First-principles data

Mn at a symmetric tilt GB (Σ11, GB plane (332), rotation axis [1-10]) in Mo (bcc), substitutional at Mo site, 1.07 solute atoms/nm²
functional: r2SCAN
shortest Mn-Mo distance: 2.50 Å
Bader charge of the Mn solute: -0.04 e
expansion normal to the boundary, relative to the clean one: -0.04 Å